* OH-terminated α-cristobalite SiO₂(101) with 4.9 single Si-OH groups per nm², band of the O-H stretch of hydrogen-bonded OH bonded to Hf and Si (one mode per cell) at the reacting site before the step O-HfCl3* + tBuOH → O-HfCl2(OtBu)* + HCl (earlier: HfCl4 binds at O-H and loses Cl as HCl), lateral cell size 1.6 nm²: GGA-PBEsol (remark: such values missed their lab check in r2SCAN+rVV10) ω_harm 3267 cm-1
* clean Si(001)-(2×1) surface, band of the bend of GeH bonded to three Si (2 modes per cell) at the reacting site after the step H2O(g) → OH* + H* (at neighbouring atoms of two dimers in one row (bare Ge and bare Ge)), lateral cell size 2.4 nm²: rev-vdW-DF2 (remark: the product may have lower forms) harmonic band position averaged over modes with intensities as weights 531 cm-1
* hydroxylated (-111) surface of monoclinic HfO₂ with 2.3 terminal OH/nm² and 2.3 bridging OH/nm², band of the antisymmetric Hf-O stretch of O bonded to three Hf and Ru (the higher in wavenumber of 2 such; one mode per cell) at the reacting site after the step O-H* + RuCp2 → O-Ru(C5H5)* + CpH, lateral cell size 1.3 nm²: r²SCAN+rVV10 (remark: such values missed their lab check in r2SCAN+rVV10; the product may have lower forms; less sure, as it couples to atoms that were held) ω_harm 602 cm-1, harmonic wavenumber ν̃ of the deuterated analogue (D instead of H) 599 cm-1
* 2H-tungsten(IV) selenide (P6₃/mmc, No. 194), defect pair of a chlorine atom occupying a selenium lattice site and an oxygen atom occupying a selenium lattice site, 2H polytype, at the measured lattice, charge +1, C3v symmetry, local vibrational mode: the 4th highest of 4, mostly of atoms other than the defect's O and Cl, in a phonon gap: r²SCAN (remark: its lab check passed, but had no case like this) harmonic vibrational wavenumber 160 cm-1
* zinc-blende ZnS(110), with one H2S for each top Zn, a third of them split into SH and H, band of the torsion of SH bonded to Zn (mixed with the torsion of SH2 bonded to Zn; one mode per cell) at the reacting site before the step S-H* + MoO2Cl2 → S-MoO2Cl* + HCl, 1.2 nm² cell: rev-vdW-DF2 (remark: less sure, as it couples to atoms that were held) ω_harm 426 cm-1
* amorphous Si3N4 with 4.3 F and 4.3 NH per nm², band of the Si-N stretch of NH bonded to two Si (mixed with the Si-F stretch of F bonded to Si; one mode per cell), lateral cell size 1.2 nm²: GGA-PBEsol (remark: such values missed their lab check in r2SCAN+rVV10; one small patch, and a learned potential made the glass) ω_harm 905 cm-1
* HfSiO₄ (hafnium orthosilicate) (I4₁/amd, No. 141), defect pair of a phosphorus atom occupying a silicon lattice site and an oxygen vacancy defect, charge -3, C1 symmetry, local vibrational mode: the only one, mainly a stretch of O-P, in a phonon gap: r²SCAN (remark: its lab check passed, but had no case like this; may lie within the host's longitudinal optical band) harmonic vibrational wavenumber 708 cm-1
* clean (110) surface of molybdenum, band of the skeletal bend at Si bonded to three F and Mo (mixed with the Mo-F stretch of F bonded to Mo and Si; the lower in wavenumber of 2 such; one mode per cell) at the reacting site before the step F* + SiF3* → SiF4 (earlier: SiF4 dissociates at its bond to F), lateral cell size 1.1 nm²: rev-vdW-DF2 (remark: such values missed their lab check in r2SCAN+rVV10) ω_harm 295 cm-1